{"formula": "MnZn2O3", "sg": "Cc, #9", "xc": "r²SCAN+U", "second-order elastic constant C44 [GPa]": 30.5, "second-order elastic constant C55 [GPa]": 29.4, "second-order elastic constant C66 [GPa]": 42.1, "second-order elastic constant C15 [GPa]": 19.1, "second-order elastic constant C25 [GPa]": -16.7, "second-order elastic constant C35 [GPa]": 0.4}
{"formula": "Nb5VW4", "sg": "P4/mmm", "xc": "DFT (r2SCAN)", "principal component of the electric field gradient at the vanadium site [×10²¹ V/m²]": 0.27, "(Vxx − Vyy)/Vzz at the V site": 0.00, "absolute value of eQV_zz/h at the vanadium nucleus [MHz]": 0.343, "highest V NQR frequency [MHz]": 0.073}
{"formula": "Hg2RbI", "sg": "Cmcm, #63", "xc": "hybrid DFT (HSE06)", "calculated band gap Eg [eV]": 1.40}
{"formula": "CaGa2Se4O12", "sg": "P-1, #2", "xc": "DFT (r2SCAN)", "shear modulus μ [GPa]": 35.8, "Young's modulus (Y) [GPa]": 90.7, "Poisson's ratio": 0.26, "calculated density [g cm⁻³]": 4.55, "bulk modulus of elasticity [GPa]": 61.5, "universal anisotropy index (5G_V/GR + KV/KR − 6)": 0.67}